{"compound": "SrTiNiP2", "space_group": "I-4m2", "method": "DFT (r2SCAN)", "density of states at the Fermi level [per eV per atom]": 0.099}
{"compound": "MgFeVMo3O14", "space_group": "P21", "method": "r2SCAN+U", "cell volume per atom [A^3/atom]": 14.7}